Computed values

At the GW (G₀W₀@PBE) level, InHF2 (P4/mmm) shows a computed minimum direct energy gap of 4.484 eV.